Calculated properties

When an O atom (neighbours Ga at 1.81 Å (which has 4 O), Ga at 1.92 Å (5 O), In at 2.22 Å (5 O); 3.31 Å from the defect) at an O vacancy holding one H (charge -1; as H on metal; the missing O was bonded to 3 In and 1 Ga; nearest metals Ga at 1.5 Å, In at 2.4 Å, In at 2.4 Å, In at 2.5 Å and Ga at 3.6 Å) in amorphous In-Ga-O with In:Ga = 1:1 is calculated with HSE06 ΔSCF on r²SCAN geometries (remark: not checked against measurements; a learned potential made the glass; it may ionize in a larger cell; metals trap two of the electrons, and in HSE06 such forms are almost never as stable as charge +1; without the cell's charged background, about 0.2 eV higher per unit of positive charge), the core-level O 1s binding-energy shift (relative to its element's mean in the defect-free film) is -0.84 eV.

When an O atom (neighbours Zn at 1.99 Å (which has 4 O), Zn at 2.00 Å (4 O), Zn at 2.06 Å (4 O), In at 2.20 Å (4 O); 2.74 Å from the defect) at an O vacancy (charge +2; the missing O was bonded to 1 In and 3 Zn; nearest metals Zn at 2.3 Å, Zn at 2.3 Å, Zn at 2.5 Å, In at 2.5 Å and Zn at 3.1 Å) in amorphous In-Zn-O with In:Zn = 1:3 is calculated with HSE06 ΔSCF on r²SCAN geometries (remark: not checked against measurements; a learned potential made the glass; includes a lasting rearrangement of the glass; without the cell's charged background, about 0.2 eV higher per unit of positive charge), the core-level O 1s binding-energy shift (relative to its element's mean in the defect-free film) is 0.41 eV.

We ran HSE06 ΔSCF on r²SCAN geometries on an O atom (neighbours In at 2.08 Å (which has 5 O), In at 2.09 Å (5 O), In at 2.15 Å (5 O)) in amorphous In-Ga-O with In:Ga = 1:2 (defect-free, melt-quenched sample 3) (remark: not checked against measurements; a learned potential made the glass) and found that its core-level O 1s binding-energy shift (relative to its element's mean in the defect-free film) is -0.67 eV.

We ran r²SCAN ΔSCF on HSE06 geometries on an O atom (bonded to 1 H at 0.96 Å and 3 In at 2.20 to 2.40 Å; bonded to the added H; 2.5 Å into the amorphous InGaZn4O7 from the interface) at interstitial H (charge +1; 2.1 Å into the amorphous InGaZn4O7 from the interface) in a stack of amorphous Al₂O₃/amorphous InGaZn₄O₇ heterostructure (remark: atoms' shifts narrowly missed their lab check; one small model of the interface) and found that its core-level O 1s binding-energy shift (relative to the same atom without the defect) is 2.76 eV.